compound, space group, case, functional, remark, result, experiment
potassium selenate, #139, -, HISS, -, theoretical band gap 2.52 eV, -
PtZrSSe₃, #156, "biaxially strained by +2.25% in the (0001) plane, cell otherwise fixed", r2SCAN+rVV10, -, theoretical E_g (direct) 0.847 eV, -
Au₅AgPt₂, #139, -, r2SCAN+rVV10, -, N(E) within ~0.2 eV of E_F 0.391 states/eV per atom, -
VC, Cmcm, -, HSE06, -, theoretical band gap 0.00 eV, "VC (NaCl type, Fm-3m): band gap 0 eV (a metal, no gap)"
Al₂GaInP₃Sb, #8, -, PET-OMat-S (machine-learned potential), -, "speed of sound (longitudinal, polycrystalline) 5.353 km/s; transverse elastic wave velocity in the polycrystal 3.032 km/s; Debye temperature (elastic) 347.2 K", -
AlZr₂N₃, #71, -, HSE06, -, N(E) within ~0.2 eV of E_F 0.199 states/eV per atom, -
Al₃PAs₂, #156, under biaxial strain of +0.8% in the (0001) plane, PET-OMat-S+D3(BJ) (machine-learned potential), -, E(ε) − E(0) 1.459 meV/atom; average of the two in-plane principal stresses (tension taken as positive) 1.318 GPa, -
Zn₂CaSrCl₈, #82, [001]–[110] shear strain: +5.4%, DD-PBE0, -, theoretical E_g (direct) 7.349 eV, -
Ag₂RbK₃Sb₂, #6, -, r2SCAN, -, theoretical band gap 1.42 eV, -
YIn₃Sb₂Te₆, #8, -, HSE06, -, mean atomic volume 34.4 Å³ per atom, -
Zr₄CN, #65, under biaxial strain of -1% in the (010) plane, r2SCAN, -, N(E) within ~0.2 eV of E_F 0.559 states/eV per atom; E(ε) − E(0) 3.998 meV/atom; average of the two in-plane principal stresses (tension taken as positive) -3.871 GPa, -
KNaZn2As2, P-3m1, -, WC, -, electron band mass 0.05 m0, -
B2 CdSr, -, -, PET-OMAD-S (machine-learned potential), without LO-TO splitting, highest-frequency Γ mode without LO–TO splitting 108 cm^-1, -
LaIr3B2, P6/mmm, -, HSE06, doubtful: it relaxed to a cell whose proportions differ from the given one's by over 8%, frequency of the lowest Γ-point optical mode (negative values denote imaginary frequencies) 102.4 cm^-1, -
SrMgAsH, P3m1, -, GW (G0W0@HSE06), -, theoretical band gap 2.78 eV, -
ZnTa₄C₂S, #187, -, r2SCAN, -, room-temperature resistivity 49.6 uOhm cm, -
Pt₂IrCo₂Gd, #74, -, r2SCAN, doubtful, mean atomic volume 16.6 Å³ per atom, -
Ga₇P₂Bi₄Sb, #160, -, r2SCAN+rVV10, -, mean atomic volume 27.6 Å³ per atom, -
SnPbTeSe, #11, -, PBEsol, -, frequency of the lowest Γ-point optical mode (negative values denote imaginary frequencies) 32.33 cm^-1, -
In₃CdBa, #107, -, PBEsol, -, "elastic stiffness constant C33 67.71 GPa; elastic stiffness constant C44 23.74 GPa; ħω_p (directional average) 4.919 eV; bare in-plane plasma frequency ω_p,ab 5.394 eV; c-axis unscreened plasma energy 3.793 eV; direction-averaged ρλ 17.79 10⁻¹⁶ Ω m²", -
AlCsSi, #187, -, TASK, -, theoretical E_g (direct) 1.081 eV, -
LaBa, #164, -, PET-OMat-S (machine-learned potential), -, "elastic stiffness constant C44 4.82 GPa; Hill-averaged Poisson ratio 0.315; speed of sound (longitudinal, polycrystalline) 2.198 km/s; transverse elastic wave velocity in the polycrystal 1.143 km/s; Debye temperature (elastic) 105.0 K", -
LaMg₂S₃, #164, -, HSE06, -, mean atomic volume 20.1 Å³ per atom, -
Cd2OS, P3m1, at 1 GPa, PBEsol, -, frequency of the lowest Γ-point optical mode (negative values denote imaginary frequencies) 38.27 cm^-1, -
ZrPdAuZn, F-43m, -, SCAN, -, N(E) within ~0.2 eV of E_F 0.558 states/eV per atom; average Fermi velocity 5.670 10⁵ m/s, -
Tl₂ICl, #6, -, rVV10, -, max. Γ phonon freq. (computed cell) 117.8 cm^-1; formation energy referenced to the Cmcm phases of TlI and TlCl 42.97 meV/atom, -
Ta2Nb2CN, P3m1, -2% biaxial strain in the (11-20) plane, PBEsol, -, mean atomic volume 13.2 Å³ per atom, -
L12 Pt₃Zn, -, -, HSE06, without LO-TO splitting, highest-frequency Γ mode without LO–TO splitting 199 cm^-1, -
W3Mn, Cmmm, -, r2SCAN, -, ΔE_f 0.10 eV/atom, -
lithium hexafluorobismuthate, #149, -, RPA@r2SCAN, doubtful: it includes the strain energy of another functional's geometry, ΔE_f -2.20 eV/atom, -
ZnHgBe₂Te₄, #25, -, HSE06, -, theoretical E_g (direct) 2.132 eV, -
AlZn₂Au₄, #139, -, revTPSS, doubtful: it includes the strain energy of another functional's geometry, ΔE_f -0.19 eV/atom, -